Ag2Al2Se3Te (C2), -3% biaxial strain in the (001) plane | DFT-PBEsol | volume per atom: 24.7 A^3/atom
ordered Mg0.5Hg0.5S (C2/m, monoclinic) | DFT-PBEsol | direction-averaged optical dielectric constant: 6.034 | mean long-wavelength refractive index: 2.457